Q: What does TASK give for the O interstitial near the amorphous Al₂O₃/bixbyite In₂O₃(001) interface (0.4 Å into the amorphous Al2O3 from interface 2, bonded to 2 Al + 1 In at charge +2, bonded to 4 Al at charge -2) (remark: one site in one model; one charge is only metastable; the glass itself may hold the carrier; the defect moves or rebonds away from this site; its depth differs with its charge; the same calculation in HSE06 missed its lab check)?
A: The position of the +1/0 defect level above the bixbyite In₂O₃ valence band maximum is 0.10 eV.